Calculated properties

compound & space group & system & method & remark & result \\
\hline
ZnRh$_{2}$ & I4/mmm, tetragonal & - & PBEsol+DMFT & - & largest lasting moment of a d shell in the paramagnet 0.161 μB; largest instantaneous moment of a d shell 1.234 μB; mass enhancement of the quasiparticles 1.256 \\
MoN & P3m1, trigonal & Sn replacing Mo (SnMo), 1 in 18 & PBEsol+DMFT & - & largest lasting moment of a d shell in the paramagnet 0.132 μB; largest instantaneous moment of a d shell 1.722 μB \\
V$_{2}$ZrHfC$_{3}$N & P2/m, monoclinic & - & PBEsol+DMFT & - & largest lasting moment of a d shell in the paramagnet 0.177 μB; largest instantaneous moment of a d shell 1.764 μB; mass enhancement of the quasiparticles 1.221 \\
VTi$_{2}$CN$_{2}$ & I4mm, tetragonal & B replacing C (B$_\text{C}$), 1 in 5 & PBEsol+DMFT & - & largest lasting moment of a d shell in the paramagnet 0.865 μB; largest instantaneous moment of a d shell 1.961 μB \\
chalcopyrite GaAgS$_{2}$ & I$\bar{4}$2d, tetragonal & Ru replacing Ga (RuGa), 1 in 10 & PBEsol+DMFT & - & largest lasting moment of a d shell in the paramagnet 0.794 μB; largest instantaneous moment of a d shell 1.532 μB \\
AlPt$_{2}$Mn & P4/mmm, tetragonal & (110) face, 4.0 Å film & PBEsol+DMFT & not the ground state & largest lasting moment of a d shell in the paramagnet 4.099 μB; largest instantaneous moment of a d shell 4.173 μB \\
AgCuBa$_{2}$F$_{12}$ & C2/m, monoclinic & - & PBEsol+DMFT & - & largest lasting moment of a d shell in the paramagnet 1.549 μB; largest instantaneous moment of a d shell 1.642 μB \\
TiMn2Sb & Fm-3m & (110) surface, 6.4 Å film & PBEsol+DMFT & - & largest lasting moment of a d shell in the paramagnet 2.265 μB; largest instantaneous moment of a d shell 2.819 μB \\
CrLaAs$_{2}$ & R$\bar{3}$m, rhombohedral & (11$\bar{2}$0) face, 4.0 Å film & PBEsol+DMFT & - & largest lasting moment of a d shell in the paramagnet 3.498 μB; largest instantaneous moment of a d shell 3.731 μB \\
Ni$_{4}$Pt & I4/m, tetragonal & - & PBEsol+DMFT & - & largest lasting moment of a d shell in the paramagnet 0.331 μB; largest instantaneous moment of a d shell 1.052 μB \\
AlTiN & I$\bar{4}$m2, tetragonal & Zr replacing Ti (ZrTi), 1 in 10 & PBEsol+DMFT & - & largest lasting moment of a d shell in the paramagnet 0.253 μB; largest instantaneous moment of a d shell 1.568 μB \\
CrLaS$_{3}$ & Pnma, orthorhombic & - & PBEsol+DMFT & - & largest lasting moment of a d shell in the paramagnet 3.118 μB; largest instantaneous moment of a d shell 3.330 μB \\
V$_{2}$TaN & C2/m, monoclinic & - & PBEsol+DMFT & - & largest lasting moment of a d shell in the paramagnet 0.143 μB; largest instantaneous moment of a d shell 1.799 μB; mass enhancement of the quasiparticles 1.239 \\
Ru3Co & P63/mmc & (10-10) surface, 9.1 Å film & PBEsol+DMFT & - & largest lasting moment of a d shell in the paramagnet 0.553 μB; largest instantaneous moment of a d shell 1.643 μB; mass enhancement of the quasiparticles 1.485 \\
LaNiO3 & R-3c & - & PBEsol+DMFT & - & largest lasting moment of a d shell in the paramagnet 0.575 μB; largest instantaneous moment of a d shell 1.357 μB \\
MnHgF$_{6}$ & R$\bar{3}$, rhombohedral & neutral F interstitial (F$_\text{i}$), 32-atom cell & PBEsol+DMFT & - & largest lasting moment of a d shell in the paramagnet 2.959 μB; largest instantaneous moment of a d shell 3.111 μB \\
Ca2MnTaO6 & P21/m & - & PBEsol+DMFT & - & largest lasting moment of a d shell in the paramagnet 3.902 μB; largest instantaneous moment of a d shell 3.982 μB \\
TaNbC2 & R3m & - & PBEsol+DMFT & - & largest lasting moment of a d shell in the paramagnet 0.000 μB; largest instantaneous moment of a d shell 1.660 μB \\
RhBaSbO$_{6}$ & P312, trigonal & Pt replacing Rh (PtRh), 1 in 6 & PBEsol+DMFT & - & largest lasting moment of a d shell in the paramagnet 1.404 μB; largest instantaneous moment of a d shell 1.903 μB \\
rhombohedral FeBiO$_{3}$ & - & In replacing Fe (InFe), 1 in 8 & PBEsol+DMFT & - & largest lasting moment of a d shell in the paramagnet 4.698 μB; largest instantaneous moment of a d shell 4.725 μB \\
AlRuVTa & F$\bar{4}$3m, cubic & neutral antisite vanadium on the Ru sublattice, 32-atom cell & PBEsol+DMFT & - & largest lasting moment of a d shell in the paramagnet 2.206 μB; largest instantaneous moment of a d shell 2.677 μB \\
Mo$_{2}$WTaS$_{8}$ & Pm, monoclinic & neutral Mo monovacancy (VMo) (site 1 of 2), 24-atom cell & PBEsol+DMFT & - & largest lasting moment of a d shell in the paramagnet 0.116 μB; largest instantaneous moment of a d shell 1.741 μB \\
Pt$_{5}$FeV$_{2}$ & Cmmm, orthorhombic & - & PBEsol+DMFT & - & largest lasting moment of a d shell in the paramagnet 2.315 μB; largest instantaneous moment of a d shell 2.617 μB \\
Ni$_{5}$Ba$_{6}$O$_{15}$ & R32, rhombohedral & Se replacing Ni (SeNi) (site 2 of 3), 1 in 5 & PBEsol+DMFT & - & largest lasting moment of a d shell in the paramagnet 1.888 μB; largest instantaneous moment of a d shell 1.925 μB \\